Simulation summary

compound, system, method, remark, result
amorphous In-Ga-Zn oxide (In:Ga:Zn = 1:4:1), "O atom (bonded to 3 Ga; 3.96 Å from the defect) at an O vacancy (charge 0; the missing O was bonded to 1 In and 2 Ga; nearest metals Ga at 1.3 Å, Ga at 1.7 Å, In at 2.5 Å, Ga at 3.1 Å and Ga at 3.4 Å)", HSE06 on r2SCAN geometries, such values missed their lab check; a learned potential made the glass, ¹⁷O quadrupole coupling C_Q (eQV_zz/h) 5.14 MHz
"initially bare Ge(100), with buckled dimers (p(2×2)), after adsorbing 1.6 N per nm²", 1.28 nm² cell, RPBE//r2SCAN+rVV10, "a rebuilt layer, which a real surface needn't reach; r2SCAN+rVV10 missed its lab check on level shifts", "E_vac(modified) − E_vac(unmodified), each relative to the potential deep in the slab -0.03 eV"